Simulation summary

wurtzite GaN with 33.3% Y on the cation sublattice, (0001) film, in-plane biaxial strain +1%, a single quasi-random Ga32Y16N48 configuration; r2SCAN+rVV10; volume per cation site 26.72 Å³; c/a ratio 1.527; mean internal parameter u 0.3951; mean in-plane stress (positive if tensile) 2.3 GPa